Computed values

NaHgAsO4 (Cmcm, no. 63) was studied in DFT (r2SCAN), where its E_f equals -1.33 eV atom⁻¹.
Within r²SCAN+rVV10, CuIn3P2Te2 (P-4m2) is found to have an E_f of -0.33 eV atom⁻¹.